DFT results

Ba$_{3}$ScHf$_{2}$O$_{9}$ in No. 164, tin atom occupying a hafnium lattice site, 1 of 4 replaced by DFT-HSE06 => electronic DOS in a window of about ±0.4 eV centered on the Fermi energy 0.496 states/eV per atom
La2CoNiN in P4/mmm, neutral H interstitial, 30-atom cell by DFT-r2SCAN (remark: doubtful: the cells may differ in a second way, such as a distortion that only some of them made, so their differences needn't come from the stated change) => electronic DOS in a window of about ±0.4 eV centered on the Fermi energy 0.625 states/eV per atom
U$_{2}$Co$_{2}$In in No. 127, zinc atom occupying an indium lattice site, doped with 25% zinc by DFT-r2SCAN => electronic DOS in a window of about ±0.4 eV centered on the Fermi energy 1.695 states/eV per atom
2H-tantalum(IV) selenide by vdW-DF3-opt2 => electronic DOS in a window of about ±0.4 eV centered on the Fermi energy 0.666 states/eV per atom
Zr3Ti3CoS2 in P-62m by LAK => electronic DOS in a window of about ±0.4 eV centered on the Fermi energy 0.698 states/eV per atom
L12 VPd$_{3}$, molybdenum atom occupying a vanadium lattice site, doped with 25% molybdenum by mBEEF (remark: doubtful: the average over energy may be far from the value at the Fermi level itself, and can even change the other way) => electronic DOS in a window of about ±0.4 eV centered on the Fermi energy 0.820 states/eV per atom, spin polarisation of the electronic states near the Fermi level 64.04 %
TaMoS$_{2}$Te$_{2}$ in No. 156, selenium atom occupying a sulfur lattice site (site 2 of 4), 1 of 12 replaced by rVV10 => electronic DOS in a window of about ±0.4 eV centered on the Fermi energy 0.547 states/eV per atom, spin polarisation of the electronic states near the Fermi level -2.90 %, net spin magnetisation per cell 2.521 μ_B, maximum site-projected spin moment 0.212 μ_B
Pt$_{3}$ZnSb$_{2}$ in No. 63 by optB88-vdW => electronic DOS in a window of about ±0.4 eV centered on the Fermi energy 0.387 states/eV per atom
Mg6ZnGa2 in P-62m by DFT-r2SCAN => electronic DOS in a window of about ±0.4 eV centered on the Fermi energy 0.358 states/eV per atom
VMo$_{2}$CrN$_{4}$ in No. 187, niobium atom occupying a molybdenum lattice site, 1 of 8 replaced by r2SCAN+rVV10 => electronic DOS in a window of about ±0.4 eV centered on the Fermi energy 0.450 states/eV per atom
Pd$_{9}$Au$_{2}$Ag in No. 123, neutral palladium vacancy defect (site 4 of 4), 24-site supercell by r2SCAN-L => electronic DOS in a window of about ±0.4 eV centered on the Fermi energy 1.216 states/eV per atom
ScCu$_{9}$In$_{2}$ in No. 12, neutral copper vacancy defect (site 3 of 3), 36-site supercell by DFT-PBEsol => electronic DOS in a window of about ±0.4 eV centered on the Fermi energy 0.483 states/eV per atom
LaNiO$_{3}$ in No. 167, scandium atom occupying a nickel lattice site, doped with 25% scandium by DFT-HSE06 => electronic DOS in a window of about ±0.4 eV centered on the Fermi energy 0.112 states/eV per atom, spin polarisation of the electronic states near the Fermi level 100 %, net spin magnetisation per cell 3 μ_B, maximum site-projected spin moment 1.469 μ_B
Sc$_{5}$SbSe$_{4}$ in No. 12, sulfur atom occupying a selenium lattice site (site 1 of 2), 1 of 12 replaced by DFT-r2SCAN => electronic DOS in a window of about ±0.4 eV centered on the Fermi energy 0.548 states/eV per atom
TiWRh$_{3}$Co$_{3}$ in No. 115 by DFT-HSE06 => electronic DOS in a window of about ±0.4 eV centered on the Fermi energy 0.367 states/eV per atom
ZrIn2Al in I4/mmm by r2SCAN+SOC => electronic DOS in a window of about ±0.4 eV centered on the Fermi energy 0.325 states/eV per atom
Mg$_{3}$Zn$_{2}$ in No. 12, aluminum atom occupying a zinc lattice site, 1 of 12 replaced by DFT-PBEsol => electronic DOS in a window of about ±0.4 eV centered on the Fermi energy 0.319 states/eV per atom
AgAl in No. 59, neutral silver vacancy defect, 32-site supercell by DFT-r2SCAN => electronic DOS in a window of about ±0.4 eV centered on the Fermi energy 0.251 states/eV per atom
Y3PbC in Pm-3m, Ge substituting for Pb, 1 in 8 by DFT-r2SCAN => electronic DOS in a window of about ±0.4 eV centered on the Fermi energy 0.421 states/eV per atom
Hf$_{6}$InAl in No. 123, neutral hafnium vacancy defect (next to 8 Hf and 4 In), 32-site supercell by DFT-r2SCAN => electronic DOS in a window of about ±0.4 eV centered on the Fermi energy 0.856 states/eV per atom
Sr$_{2}$RuZnO$_{6}$ in No. 12, mercury atom occupying a zinc lattice site, 1 of 4 replaced by GAM => electronic DOS in a window of about ±0.4 eV centered on the Fermi energy 0.360 states/eV per atom, spin polarisation of the electronic states near the Fermi level 84.49 %, net spin magnetisation per cell 8.001 μ_B, maximum site-projected spin moment 1.408 μ_B
Sn$_{2}$Si$_{5}$C$_{6}$Ge in No. 160 by BEEF-vdW => electronic DOS in a window of about ±0.4 eV centered on the Fermi energy 0.091 states/eV per atom
Sc$_{6}$GeS$_{5}$ in No. 12, boron atom occupying a sulfur lattice site (site 3 of 3), 1 of 20 replaced by BEEF-vdW => electronic DOS in a window of about ±0.4 eV centered on the Fermi energy 0.426 states/eV per atom
MnSeF in No. 156 by r2SCAN+rVV10 => electronic DOS in a window of about ±0.4 eV centered on the Fermi energy 0.301 states/eV per atom, spin polarisation of the electronic states near the Fermi level 97.95 %, maximum site-projected spin moment 4.115 μ_B